DFT results

[rigid-ion Morse (force field)] (001)-oriented TiSiO4 surface (#13), 6.7 Å film: surface energy = 1.4 J/m²